With transition-state theory on r2SCAN+rVV10, we obtain for the reaction N-H* + Si2H6 → N-SiH3* + SiH4 on amorphous Si2N2O with 1.7 NH2, 3.4 OH and 3.4 NH per nm² (1.18 nm² cell, gas at 10 Pa) (remark: this method missed its lab check on sticking probabilities; its edge-sharing tetrahedra may be unusually reactive; one patch of a glass that a learned potential made; the slab has a lower form; with estimated vibrations) a log10 of the forward prefactor in s⁻¹ at 250 °C, with the adsorbed state as the initial state of 12.0 and a decadic logarithm of the rate coefficient in s⁻¹ for reaction out of the adsorbed state at 250 °C of -4.3.
Calculations on the reaction O-[C3H9Si]* + Ru(dmpd)2 → O-Ru(dmpd)* + [C3H9Si]dmpd (Ru(dmpd)2 = bis(2,4-dimethylpentadienyl)ruthenium) at a full inhibitor layer of (dimethylamino)trimethylsilane (bound by SiMe3(NMe2) + H* → SiC3H9* + C2H7N; 2.8 per nm²) on amorphous SiO2 with 4.1 OH per 100 Å² of surface (A = 1.45 nm², P = 10 Pa) with transition-state theory on r2SCAN+rVV10 (remark: not checked against measurements; from a constrained structure, not a true saddle; one patch of a glass that a learned potential made; the slab has a lower form; with estimated vibrations) yield a log10 of the forward prefactor in s⁻¹ at 250 °C, with the adsorbed state as the initial state of 13.5 and a decadic logarithm of the rate coefficient in s⁻¹ for reaction out of the adsorbed state at 250 °C of -31.7.
With transition-state theory on r2SCAN+rVV10, we obtain for the reaction [C2H3O2]* + Hf(NMe2)4 → NMe2* + [C2H3O2]Hf(NMe2)3* (Hf(NMe2)4 = tetrakis(dimethylamido)hafnium) at a full inhibitor layer of acetic acid (bound by AcOH + OH* → C2H3O2* + H2O; 4.5 per nm²), less one molecule per cell, on hydroxylated monoclinic ZrO2(-111) facet bearing 4.5 bridging OH groups per square nanometer (A = 1.33 nm², P = 10 Pa) (remark: not checked against measurements; an unconfirmed saddle; with estimated vibrations) a log10 of the forward prefactor in s⁻¹ at 250 °C, with the adsorbed state as the initial state of 13.1 and a decadic logarithm of the rate coefficient in s⁻¹ for reaction out of the adsorbed state at 250 °C of 1.0.
With transition-state theory on r2SCAN+rVV10, we obtain for the reaction AlMe3 → AlMe2* + Me* (AlMe3 = trimethylaluminium) at a full inhibitor layer of acetic acid (bound by AcOH → C2H3O2* + ½ H2; 7.4 per nm²), less one molecule per cell, on bare tungsten(110) (A = 1.48 nm², P = 10 Pa) (remark: not checked against measurements; from a constrained structure, not a true saddle; the inhibitors move aside, over an unknown barrier; the true top may be higher; with estimated vibrations) a log10 of the forward prefactor in s⁻¹ at 250 °C, with the adsorbed state as the initial state of 13.1 and a decadic logarithm of the rate coefficient in s⁻¹ for reaction out of the adsorbed state at 250 °C of -1.0.
Calculations on the reaction Hf(OiPr)4 → Hf(OiPr)3* + OiPr* (Hf(OiPr)4 = tetraisopropoxohafnium) on Co native oxide surface model: wurtzite CoO(0001), 5.7 OH/nm², all bridging (A = 1.40 nm², P = 10 Pa) with transition-state theory on r2SCAN+rVV10 (remark: this method missed its lab check on sticking probabilities; includes a rearrangement of the surface; the saddle may be that of another motion; with estimated vibrations) yield a log10 of the forward prefactor in s⁻¹ at 250 °C, with the adsorbed state as the initial state of 13.1 and a decadic logarithm of the rate coefficient in s⁻¹ for reaction out of the adsorbed state at 250 °C of 2.2.
Calculations on the reaction Mo(CO)6 → MoC6O6(NH2)* (in which the surface's Si-N bond parts, with what it took from the surface in brackets) at a full inhibitor layer of HCOOH (bound by HCOOH + NH2* → CHO2* + NH3; 4.3 per nm²) on a-Si3N4 surface bearing 4.3 NH2 groups and 4.3 NH groups per nm² (A = 1.16 nm², P = 10 Pa) with transition-state theory on r2SCAN+rVV10 (remark: not checked against measurements; its edge-sharing tetrahedra may be unusually reactive; one patch of a glass that a learned potential made; the slab has a lower form; with estimated vibrations) yield a log10 of the forward prefactor in s⁻¹ at 250 °C, with the adsorbed state as the initial state of 10.5 and a decadic logarithm of the rate coefficient in s⁻¹ for reaction out of the adsorbed state at 250 °C of -3.0.
With transition-state theory on r2SCAN+rVV10, we obtain for the reaction Ru(dmbd)(CO)3 → C9H9O3Ru* + H* (by C-H scission; Ru(dmbd)(CO)3 = tricarbonyl(2,3-dimethylbutadiene)ruthenium) on bare ruthenium(0001) (A = 1.01 nm², P = 10 Pa) (remark: this method missed its lab check on sticking probabilities; with estimated vibrations) a log10 of the forward prefactor in s⁻¹ at 250 °C, with the adsorbed state as the initial state of 14.1 and a decadic logarithm of the rate coefficient in s⁻¹ for reaction out of the adsorbed state at 250 °C of 11.2.
With transition-state theory on r2SCAN+rVV10, we obtain for the reaction O-[C3H9Si]* + Mo(MeCp)(CO)2(NO) → O-Mo(CO)2(NO)* + [C3H9Si]MeCp (Mo(MeCp)(CO)2(NO) = dicarbonyl(methylcyclopentadienyl)(nitrosyl)molybdenum) at a full inhibitor layer of (dimethylamino)trimethylsilane (bound by SiMe3(NMe2) + H* → SiC3H9* + C2H7N; 2.7 per nm²) on amorphous Al2O3 with 7.2 OH per 100 Å² of surface (A = 1.11 nm², P = 10 Pa) (remark: not checked against measurements; one patch of a glass that a learned potential made; the slab has a lower form; with estimated vibrations) a log10 of the forward prefactor in s⁻¹ at 250 °C, with the adsorbed state as the initial state of 11.3 and a decadic logarithm of the rate coefficient in s⁻¹ for reaction out of the adsorbed state at 250 °C of -19.7.
Calculations on the reaction HfCl4 → HfCl3* + Cl* at a full inhibitor layer of acetylacetone (enol) (bound by Hacac → C5H7O2* + ½ H2; 2.7 per nm²), less one molecule per cell, on bare cobalt(0001) (A = 1.47 nm², P = 10 Pa) with transition-state theory on r2SCAN+rVV10 (remark: not checked against measurements; from a constrained structure, not a true saddle; with estimated vibrations) yield a log10 of the forward prefactor in s⁻¹ at 250 °C, with the adsorbed state as the initial state of 13.1 and a decadic logarithm of the rate coefficient in s⁻¹ for reaction out of the adsorbed state at 250 °C of 7.3.
Calculations on the reaction TaCl5 → TaCl4* + Cl* at a full inhibitor layer of butanethiol (bound by BuSH → C4H9S* + ½ H2; 5.9 per nm²) on bare Mo(110) (1.54 nm² cell, gas at 10 Pa) with transition-state theory on r2SCAN+rVV10 (remark: not checked against measurements; from a constrained structure, not a true saddle; its electronic state is in doubt; the inhibitors move aside, over an unknown barrier; the top may be a constrained point on the way into the layer; with estimated vibrations) yield a log10 of the forward prefactor in s⁻¹ at 400 °C, with the adsorbed state as the initial state of 12.2 and a decadic logarithm of the rate coefficient in s⁻¹ for reaction out of the adsorbed state at 400 °C of -11.6.
With transition-state theory on r2SCAN+rVV10, we obtain for the reaction O-[C3H9Si]* + HfCl4 → O-HfCl3* + [C3H9Si]Cl at a full inhibitor layer of (dimethylamino)trimethylsilane (bound by SiMe3(NMe2) + H* → SiC3H9* + C2H7N; 2.7 per nm²), less one molecule per cell, on W native oxide, modeled as a-WO3 with 4.1 OH/nm² (A = 1.46 nm², P = 10 Pa) (remark: not checked against measurements; one patch of a glass that a learned potential made; with estimated vibrations) a log10 of the forward prefactor in s⁻¹ at 250 °C, with the adsorbed state as the initial state of 13.1 and a decadic logarithm of the rate coefficient in s⁻¹ for reaction out of the adsorbed state at 250 °C of -7.1.
Calculations on the reaction O-H* + HfCl4 → O-HfCl3* + HCl at a full inhibitor layer of ethanethiol (bound by EtSH + OH* → C2H5S* + H2O; 3.3 per nm²), less one molecule per cell, on amorphous HfO2 with 6.7 OH per nm² (1.19 nm² cell, gas at 10 Pa) with transition-state theory on r2SCAN+rVV10 (remark: not checked against measurements; one patch of a glass that a learned potential made; with estimated vibrations) yield a log10 of the forward prefactor in s⁻¹ at 250 °C, with the adsorbed state as the initial state of 13.1 and a decadic logarithm of the rate coefficient in s⁻¹ for reaction out of the adsorbed state at 250 °C of -2.4.
With transition-state theory on r2SCAN+rVV10, we obtain for the reaction [C2H3O2]* + Ru(tmm)(CO)3 → [C2H3O2]Ru(tmm)(CO)2* + CO (Ru(tmm)(CO)3 = tricarbonyl(trimethylenemethane)ruthenium) at a full inhibitor layer of acetic acid (bound by AcOH → C2H3O2* + ½ H2; 5.6 per nm²) on clean (100) surface of TiN (A = 1.78 nm², P = 10 Pa) (remark: not checked against measurements; from a constrained structure, not a true saddle; with estimated vibrations) a log10 of the forward prefactor in s⁻¹ at 250 °C, with the adsorbed state as the initial state of 11.3 and a decadic logarithm of the rate coefficient in s⁻¹ for reaction out of the adsorbed state at 250 °C of -27.2.
With transition-state theory on r2SCAN+rVV10, we obtain for the reaction Hf(MeCp)2Me(OMe) → Hf(MeCp)2(OMe)* + Me* (Hf(MeCp)2Me(OMe) = methoxo(methyl)bis(methylcyclopentadienyl)hafnium) at a full inhibitor layer of acetic acid (bound by AcOH → C2H3O2* + ½ H2; 6.7 per nm²) on bare copper(111) (A = 1.48 nm², P = 10 Pa) (remark: not checked against measurements; a higher saddle may lie on the way; a lower path may exist; an unconfirmed saddle; its electronic state is in doubt; the inhibitors move aside, over an unknown barrier; with estimated vibrations) a log10 of the forward prefactor in s⁻¹ at 250 °C, with the adsorbed state as the initial state of 11.6 and a decadic logarithm of the rate coefficient in s⁻¹ for reaction out of the adsorbed state at 250 °C of -14.4.